compound  space group  case  theory  electron effective mass m* [m0]
ZnBe4S5  P21  -  r2SCAN, without spin-orbit coupling, over all directions  0.56
mullite-type Bi2Al4O9  -  -  HSE06 with spin-orbit coupling where it matters, over all directions  0.66
monoclinic Ga2S3  Cc  -  r2SCAN+rVV10, without spin-orbit coupling, over all directions  0.29
SiBAsO6  P1  -  r2SCAN+rVV10, without spin-orbit coupling, over all directions  0.69
barium thiosilicate  P2_1/m, No. 11  -  r2SCAN+rVV10, without spin-orbit coupling, over all directions  1.01
BaMg3Ga2Ge2O10ClF  P2_1, No. 4  carriers: electrons  HSE06 with spin-orbit coupling where it matters, over all directions  0.40
Sn(SO4)F2  P2_1/c, No. 14  -  r2SCAN+rVV10  0.73
lithium titanyl arsenate  P2_1/c, No. 14  -  r2SCAN+rVV10, without spin-orbit coupling, over all directions  4.36